Calculated properties

Crystal  Symmetry  Case  Theory  Remark  Result
VRuCoNiSi8  Cm  -  DFT (PBE)  -  density 4.859 g/cm^3; mean nearest-neighbor separation 2.337 Å; lattice parameter a 14.45 Å; cell length b 3.698 Å; unit-cell parameter c 6.404 Å; angle β between the conventional lattice vectors a and c 99.13 degrees
tetragonal Sr2ZnN2  I4/mmm  -  DFT (r2SCAN)  doubtful  directional harmonic mean hole mass ⟨1/mh*⟩⁻¹ 0.800 m0
rhombohedral NaLiNb2O6  R3  -  MACE-MPA-0+D3(BJ) (machine-learned potential)  -  formation energy -2.63 eV atom⁻¹
TaTiSi2  -  (010) film, about 10 Å thick (on the ordered crystal's own axes), with Hf for the outermost Ta  DFT (PBE)  -  DOS at EF 0.725 states/eV per atom
monoclinic NbSeTe  Cm  neutral antisite selenium on the tellurium sublattice (Se_Te) (site 1 of 3), 27 atoms/cell  DFT (PBE)  -  density of states N(E) averaged over approximately EF ± 0.4 eV 0.426 states/eV per atom
rhombohedral GaAlS3  R-3  silicon at the gallium position (Si_Ga), 12.5% Si doping  DFT (PBEsol)  doubtful  net spin magnetisation per cell 0.248 μB; maximum atom-resolved spin moment 0.046 μB
C15 CaAl2  -  neutral oxygen in an interstitial position (O_i), Al-rich environment, 24 atoms per supercell  DFT (r2SCAN)  doubtful: it includes the strain energy of another functional's geometry  formation energy -4.04 eV
cubic ordered SrTe0.75S0.25  Pm-3m  barium at the strontium position (Ba_Sr) (next to 6 Te), 1/16 substitution  PBEsol+D3  -  calculated largest energy gap near the Fermi level 2.076 eV; calculated occupied-unoccupied gap 2.076 eV
tetragonal MgHfAs2  I-42d  -  DFT (PBEsol)  -  density 5.408 g/cm^3; mean nearest-neighbor separation 2.582 Å; lattice parameter a 6.049 Å; unit-cell parameter c 11.84 Å; mean separation ⟨d⟩ between hafnium and its 4 closest neighbors 2.563 Å
GeSb2SeTe3  R3m  sheet, 1 layer  r2SCAN+rVV10  doubtful  valence band maximum below the vacuum level 4.66 eV
orthorhombic ordered Ge0.5Si0.5O2  Cmmm  bismuth at the germanium position (Bi_Ge), 1/4 substitution  PET-OMat-S (machine-learned potential)  -  ΔE_sub 4.99 eV
monoclinic Ge2SiN4  P2_1/m  -  DFT (PBE)  -  volume per atom 12.0 Å³/atom
GeSi2C2Sn  P3m1  -  DFT (PBEsol)  -  bulk modulus B0 118 GPa
(100)-oriented costibite cobalt antimony sulfide surface  -  t_film = 9.1 Å  DFT (LDA)  -  vacuum work function 4.95 eV
cadmium telluride (CdTe)  -  copper at the cadmium position (Cu_Cd), 1/16 substitution  SevenNet-0 (machine-learned potential)  -  ΔE_sub 0.80 eV
WMo3O12  Amm2  sheet, 1 layer  DFT (LDA)  -  formation energy -2.25 eV atom⁻¹